Computed values

crystal & system & theory & remark & stable defect charge at EF − EV = 0, with EV that of a-InGaZnO4 [e] & stable charge state at the CBM of amorphous InGaZnO4 [e] \\
\hline
Cu_i point defect near the interface of a-SiO2 on a-InGaZnO4 & depth of 0.2 Å in amorphous InGaZnO4 from interface 2, 4 O neighbor(s) in charge state +3, 2 O neighbor(s) in charge state +1 & r²SCAN & one site in one model; shallow levels aren't counted & 2 & 1 \\